DFT results

Within hybrid DFT (HSE06), La on Zr's site next to N on O's site in monoclinic ZrO2 [P21/c] (charge +1, spin 1/2, on the O site with 3 Zr at a mean 2.09 Å, about C1 symmetry, nucleus: O with 1 N at 1.38 Å and 3 Zr at 2.29 to 2.33 Å, 1.38 Å from the atom with the most spin) is found to have a p contribution to the site's PAW-sphere spin magnetisation of 0.094 electrons.